When Pnna SnWO4(100) on I-42m Zr3GeO8(101) is calculated with r2SCAN+rVV10, the work of separation is 1.25 J/m², the shortest distance across is 2.07 Å and the interface dipole is 1.09 eV.

When a V (110) coating on BaO-terminated cubic perovskite-type BaZrO₃ (001) is calculated with r2SCAN+rVV10 (remark: this method failed a lab check: a work of adhesion's change between two substrates), the work of separation is 1.31 J/m², the work of adhesion (at most twice the metal's surface energy) is 1.31 J/m² and the contact angle is 124 degrees.